DFT results

With RPBE, we obtain for the Ti adatom on the Si-terminated C54 TiSi2(011) surface (top atoms shifted to the lowest form found in the cut's own cell, with a the shortest axis and c the longest) (remark: not checked against measurements; its lowest form is Si vacancy plus Si adatom plus Ti adatom; a lower form of the defect may exist; uses lower magnetic states in which it wasn't relaxed; this form of the face wouldn't be stable in equilibrium) an effective formation energy, measured from the perfectly stoichiometric bulk crystal at 300 °C of 0.30 eV.